Computed values

DFT (r2SCAN) gives the (211) surface of Y12Ni6Pb in Im-3 (ending in Y over half a plane of Y and Ni) a surface energy per unit area of 1.2 J m-2.